* ErRuAuSn in I-4m2: HSE12s net magnetic moment μ 0.77 Bohr magnetons per atom